DFT results

Crystal; System; Functional; Remark; Result
(101) face of alpha-cristobalite SiO2 carrying 4.9 hydroxyls per square nanometre as single silanols; "surface O atom (bonded to H and Si, and to Hf of the adsorbate; 0.1 Å below the adsorbate-free surface's top heavy atom) beside the adsorbed product of the step O-Hf(NEtMe)3* + H → O-Hf(NEtMe)2* + HNEtMe (earlier: Hf(NEtMe)4 binds at O-H and loses NEtMe as HNEtMe), coverage 0.61 per nm²"; r2SCAN on r2SCAN+rVV10 geometries; "the product may have lower forms; less sure, as electrons probably drifted into a level that the hole pulls down"; Bader charge of O with the core hole (hole charge included) -1.19 e
surface-hydroxylated (0001) α-Al2O3 (areal density of bridging OH = 15.3 nm⁻²); "surface O atom (bonded to H and 2 Al, and to Hf of the adsorbate; donating 2 H bonds to O; level with the adsorbate-free surface's top heavy atom; one of 3 alike) beside intact adsorbed HfF4, coverage 0.73 per nm²"; r2SCAN on r2SCAN+rVV10 geometries; -; "Bader charge on O in the ground state -1.50 e; Bader charge of O with the core hole (hole charge included) -0.92 e; full span of initial-state O 1s XPS shifts within the set of like atoms (highest − lowest) 0.06 eV"
monoclinic hafnium oxide; silicon–fluorine complex (Si_Hf–F_O), charge -1, on the O site with 4 Hf at 2.14 to 2.25 Å; r²SCAN; -; "Q_O (Bader, single atom at r = 3.1 Å from the defect centre) -1.30 e; Q_O (Bader, single atom at r = 3.2 Å from the defect centre) -1.31 e; Q_O (Bader, single atom at r = 3.4 Å from the defect centre) -1.36 e; Q_O (Bader, single atom at r = 3.5 Å from the defect centre) -1.30 e; Q_O (Bader, single atom at r = 3.7 Å from the defect centre) -1.35 e; Q_Hf (Bader, single atom at r = 3.8 Å from the defect centre) 2.66 e"